compound	space group	system	functional	E_vac − E_F [eV]
YNi4Ga2Al	R-3m, No. 166	(11-20) surface, film thickness 10.0 Å	DFT-LDA	4.5